r2SCAN gives Al_i in alpha-Al2O3 (space group R-3c, no. 167) (charge state +1) (remark: such values missed their lab check) an O 1s binding-energy shift from the defect-free crystal in the initial-state approximation (average of 3 atoms 1.9 Å from the defect center) of 1.12 eV, an O 1s binding-energy shift from the defect-free crystal in the initial-state approximation (average of 3 atoms 2.2 Å from the defect center) of -0.46 eV, an O 1s binding energy shift relative to defect-free bulk in the initial-state approximation (single atom 3.2 Å from the defect centre) of 0.36 eV and an O 1s binding-energy shift from the defect-free crystal in the initial-state approximation (average of 3 atoms 3.8 Å from the defect center) of 0.69 eV. r2SCAN gives C_i in monoclinic ZrO2 (space group P21/c, no. 14) (charge state +4) (remark: such values missed their lab check) an initial-state O 1s core-level binding energy shift relative to the pristine crystal, averaged over 2 atoms at 1.3 Å from the defect center (lower value of 2 inequivalent site types at that distance) of 3.52 eV, an initial-state O 1s core-level binding energy shift relative to the pristine crystal for an atom 1.3 Å from the defect center (higher value of 2 inequivalent site types at that distance) of 3.56 eV, an O 1s binding energy shift relative to defect-free bulk in the initial-state approximation (single atom 2.6 Å from the defect centre) of 0.75 eV, an O 1s BE shift vs. the defect-free crystal in the initial-state approximation (single atom 2.9 Å from the defect centre, 3rd highest in value of 3 environments at this distance) of 0.46 eV, an initial-state ΔE_B(O 1s) w.r.t. perfect crystal (one atom at r = 2.9 Å from defect center, 2nd highest value of 3 site types at this r) of 0.70 eV and an initial-state ΔE_B(O 1s), defective minus perfect crystal, for a single atom 2.9 Å from the defect centre (highest signed value of 3 site types there) of 0.76 eV. r2SCAN predicts that Si_Ga–O_i in InGaZnO4 (space group P2/m, no. 10) (Ga and Zn in ordered rows, defect charge -1, O site: O–Ga 1.89–1.90 Å (×2), O–Zn 1.99–2.34 Å (×2)) (remark: such values missed their lab check) has an initial-state O 1s core-level binding energy shift relative to the pristine crystal for an atom 3.0 Å from the defect center (higher value of 2 inequivalent site types at that distance) of -0.12 eV, an O 1s binding energy shift relative to defect-free bulk in the initial-state approximation (single atom 3.2 Å from the defect centre) of -0.29 eV, an O 1s binding energy shift relative to defect-free bulk in the initial-state approximation (single atom 3.5 Å from the defect centre) of -0.57 eV, an O 1s binding energy shift relative to defect-free bulk in the initial-state approximation (single atom 3.6 Å from the defect centre) of -0.63 eV, an O 1s binding energy shift relative to defect-free bulk in the initial-state approximation (single atom 3.8 Å from the defect centre) of -0.49 eV and an O 1s binding energy shift relative to defect-free bulk in the initial-state approximation (single atom 5.1 Å from the defect centre) of -0.57 eV. r2SCAN predicts that Al_Hf–V_O in baddeleyite-type HfO2 (q = +1, 3-fold coordinated O site, host O–Hf bond lengths 2.04–2.14 Å) (remark: such values missed their lab check) has an initial-state O 1s ΔBE referenced to the defect-free host (1 atom, distance to defect center 3.3 Å, algebraic minimum over 2 nonequivalent sites at that distance) of 0.23 eV, an initial-state O 1s core-level binding energy shift relative to the pristine crystal for an atom 3.3 Å from the defect center (higher value of 2 inequivalent site types at that distance) of 0.36 eV, an O 1s BE shift vs. the defect-free crystal in the initial-state approximation (single atom 3.6 Å from the defect centre, 3rd highest in value of 3 environments at this distance) of 0.15 eV, an initial-state ΔE_B(O 1s) w.r.t. perfect crystal (one atom at r = 3.6 Å from defect center, 2nd highest value of 3 site types at this r) of 0.36 eV, an initial-state ΔE_B(O 1s), defective minus perfect crystal, for a single atom 3.6 Å from the defect centre (highest signed value of 3 site types there) of 0.51 eV and an O 1s binding energy shift relative to defect-free bulk in the initial-state approximation (single atom 3.7 Å from the defect centre) of 0.29 eV. r2SCAN gives C_Si–P_Si in alpha-quartz SiO2 (charge state +1) (remark: such values missed their lab check) an O 1s binding energy shift relative to defect-free bulk in the initial-state approximation (single atom 3.1 Å from the defect centre) of 1.43 eV, a Si 2p binding energy shift relative to defect-free bulk in the initial-state approximation (single atom 3.2 Å from the defect centre) of 1.42 eV, a Si 2p binding energy shift relative to defect-free bulk in the initial-state approximation (single atom 3.5 Å from the defect centre) of 1.51 eV, a Si 2p binding energy shift relative to defect-free bulk in the initial-state approximation (single atom 3.6 Å from the defect centre) of 0.95 eV, a Si 2p binding energy shift relative to defect-free bulk in the initial-state approximation (single atom 3.9 Å from the defect centre) of 1.47 eV and a Si 2p binding energy shift relative to defect-free bulk in the initial-state approximation (single atom 4.0 Å from the defect centre) of 0.96 eV. r2SCAN predicts that Mg_In–V_O in bixbyite In2O3 (q = +1, 6-fold coordinated In site, host In–O bond lengths 2.13–2.23 Å) (remark: such values missed their lab check) has an O 1s binding energy shift relative to defect-free bulk in the initial-state approximation (single atom 2.0 Å from the defect centre) of 0.35 eV, an O 1s binding energy shift relative to defect-free bulk in the initial-state approximation (single atom 2.1 Å from the defect centre) of -0.03 eV, an O 1s binding energy shift relative to defect-free bulk in the initial-state approximation (single atom 2.5 Å from the defect centre) of -0.08 eV, an O 1s binding energy shift relative to defect-free bulk in the initial-state approximation (single atom 2.7 Å from the defect centre) of -0.15 eV, an O 1s binding energy shift relative to defect-free bulk in the initial-state approximation (single atom 3.2 Å from the defect centre) of -0.15 eV and an O 1s binding energy shift relative to defect-free bulk in the initial-state approximation (single atom 3.4 Å from the defect centre) of 0.82 eV. r2SCAN gives N_i in ordered Hf0.5Zr0.5O2 (space group Pc, no. 7) (-1 charge state, polar o-phase, Hf and Zr ordered on alternate (001) planes, O site with O–Zr = 2.04–2.16 Å (×2) and O–Hf = 2.13 Å (×1)) (remark: such values missed their lab check) an O 1s binding energy shift relative to defect-free bulk in the initial-state approximation (single atom 0.7 Å from the defect centre) of 1.09 eV, an O 1s binding energy shift relative to defect-free bulk in the initial-state approximation (single atom 2.5 Å from the defect centre) of -0.13 eV, an O 1s binding-energy shift from the defect-free crystal in the initial-state approximation (average of 2 atoms 2.7 Å from the defect center) of -0.15 eV, an O 1s binding energy shift relative to defect-free bulk in the initial-state approximation (single atom 2.8 Å from the defect centre) of -0.06 eV, an O 1s binding energy shift relative to defect-free bulk in the initial-state approximation (single atom 2.9 Å from the defect centre) of -0.20 eV and an initial-state O 1s ΔBE referenced to the defect-free host (1 atom, distance to defect center 3.0 Å, algebraic minimum over 2 nonequivalent sites at that distance) of -0.30 eV.